With ωB97X-D3(BJ), we obtain for the gas-phase reaction HfCp2Cl2 + cyclo[OSiH2OSiH2OSiH2] → Hf(OSiH2OSiH2OSiH2(cyclo[CHCHCHCHCH]))CpCl2 (second reactant: a molecular model of a siloxane ring of three Si; surface modeled: silica) a Hf···C distance for the cleaved bond in the product of 4.06 Å, a Mayer bond order (MBO) of the cleaved Hf–C bond in the product of 0.00, a Hf–O internuclear separation for the product's new bond of 1.94 Å, a MBO(Hf–O) for the new bond in the product of 1.00, a Si–C internuclear separation for the product's new bond of 1.89 Å and a MBO(Si–C) for the new bond in the product of 0.91.